We ran LAK with a full core hole on r2SCAN geometries on an O atom (of a hydroxyl; neighbours Ga at 1.84 Å (which has 4 O), Zn at 2.00 Å (4 O); H at 0.973 Å; 0.97 Å from the defect) at interstitial H (charge +1; as a hydroxyl; nearest metals Ga at 2.5 Å, Zn at 2.6 Å, Ga at 3.2 Å, Zn at 3.3 Å and Ga at 3.3 Å) in amorphous Ga-Zn-O with Ga:Zn = 2:1 (1 eV broadening, energy scale calibrated to ZnO's measured peak) (remark: such values missed their lab check; a learned potential made the glass; includes a lasting rearrangement of the glass) and found that its rising-edge energy at 0.25 Mb in the O K-edge absorption spectrum is 533.91 eV, its spectral centroid E_c of the oxygen K-edge absorption in the range 528 to 548 eV is 539.35 eV and its energy position E_max of the only O K-edge XAS maximum is 537.5 eV.

When the transition structure for forming SiH3N(CH2)(CH3) and NH3 from SiH3N(CH3)2 and NH2 by gas-phase abstraction (doublet path) is calculated with ωB97X-D3(BJ), the length of the breaking C–H bond is 1.25 Å, the Mayer bond order (MBO) of the C–H bond being broken is 0.66, the d(N–H) of the forming bond is 1.40 Å and the Mayer bond order (MBO) of the N–H bond being formed is 0.40.

When the aqueous cleavage of the Si-N bond of Si(CH3)(OH)2-NHSiH3 (a cluster model of SiCN) by HF with HCl (3 further explicit waters, etchant at 1 mol/L, its parts already together, associative path) is calculated with ωB97M-V/C-PCM//B3LYP-D4 (remark: this method missed its lab check; in ωB97M-V/SMD it lies below a neighboring minimum, so is no barrier from that side), the Gibbs free energy of TS2 (Si–N bond cleavage) relative to the separated reactants at 25 °C is -14.1 kJ/mol.

When Ru at the coherent interface of Rh(111) with Ru(0001) (substituting for Rh 1.1 Å from the interface plane, one solute atom per 0.75 nm², matched at 1:1 surface cells, rotated by 0°, Ru strained by -0.6% and -0.6%) is calculated with r²SCAN (remark: not checked against measurements; an idealized interface, with no sites tried inside the Ru), the energy of the segregated solute minus that of the solute on a substitutional site in bulk Rh is 0.01 eV.

When Y on Al's site in GaAlSb2 in P-4m2 (an ordered alloy) is calculated with r2SCAN+rVV10, the QTAIM charge of the Y atom with the defect in the 0 charge state is 1.70 e.

We ran PBEsol on Al-P co-doped m-Hf0.5Zr0.5O2 (P21/c), 3.12 cat% Al and 3.12 cat% P (stress-free, one quasi-random Hf15Zr15AlPO64 cell) (remark: not checked against measurements) and found that its orientationally averaged ε_∞ is 5.00.

We ran r2SCAN+rVV10 on Mg,Mo co-doped antipolar orthorhombic Pbca HfO2 with 6.25% Mg and 6.25% Mo on the cation sites (stress-free, one quasi-random Hf28Mg2Mo2O64 cell) (remark: not checked against measurements) and found that its shortest edge length of the pseudo-cubic unit cell is 4.971 Å, its intermediate edge length of the pseudocubic cell is 5.037 Å and its longest pseudocubic axis is 5.199 Å.

We ran PW6B95-D3(BJ)//ωB97X-D3(BJ) on the pre-reactive complex of the abstraction In(CH3)3 + O → In(CH2)(CH3)2 + OH in the gas phase (triplet) (remark: not checked against measurements) and found that its H_rel (298 K, separated reactants as zero) is -101.0 kJ/mol.

We ran HSE06-D3(BJ) on the band of the Si-O stretch of O bonded to Hf and Si (mixed with the antisymmetric Hf-O stretch of O bonded to Hf and Si; the lower in wavenumber of 2 such; one mode per cell) at the reacting site after the step (O)2HfCl2* + H2O → (O)2HfCl(OH)* + HCl (earlier: HfCl4 binds at O-H and loses Cl as HCl, then the grafted group loses Cl as HCl to another O-H) on amorphous SiO2 surface with 4.1 OH groups per nm² (1.5 nm² cell) (remark: such values missed their lab check in r2SCAN+rVV10; one small patch, and a learned potential made the glass; the product may have lower forms) and found that its harmonic vibrational frequency is 1035 cm^-1.

When polar orthorhombic (Pca21) ZrO2 with La on 6.25% of the cation sites and Ta on 6.25% of the cation sites ((001) film at -2% biaxial strain, one quasi-random Zr28La2Ta2O64 cell, uniform polarization reversal through the tetragonal structure) is calculated with PBEsol (remark: the same calculation in r2SCAN+rVV10 missed its lab check; real films switch at far lower fields), the E_c,int from the path's maximum slope, forward direction is 7.3 MV/cm and the intrinsic coercive field from max. dE/dP along the path, backward switching is 8.1 MV/cm.

When an O atom (bonded to 3 In and 1 Ga; to 2 In and 1 Ga without the defect; 3.40 Å from the defect) at an O vacancy (charge +2; the missing O was bonded to 1 In and 2 Ga; nearest metals In at 2.0 Å, Ga at 2.3 Å, Ga at 2.5 Å, Ga at 3.5 Å and Ga at 3.7 Å) in amorphous 2:3:1 indium-gallium-zinc oxide is calculated with LAK on r2SCAN geometries (remark: such values missed their lab check; a learned potential made the glass; includes a lasting rearrangement of the glass), the C_Q(¹⁷O) is -2.64 MHz.

When the recoil ejection of O from the surface of fluorinated monoclinic HfO2(-111) with 18.3 × 10¹⁴ F atoms/cm² (kick along the outward normal to the O atom, which has 4 O-Hf bonds to the surface and lies 2.94 Å below the highest atom, 1.31 nm² cell at 0 K, one trajectory after a recoil of 18.95 eV) is calculated with r2SCAN molecular dynamics, the vertical rise Δz of O at 48.35 fs is 3.51 Å, the vertical rise Δz of O at 66.13 fs is 4.01 Å, the vertical rise Δz of O at 89.08 fs is 4.51 Å, the vertical rise Δz of O at 115.1 fs is 5.01 Å and the vertical rise Δz of O at 142.24 fs is 5.52 Å.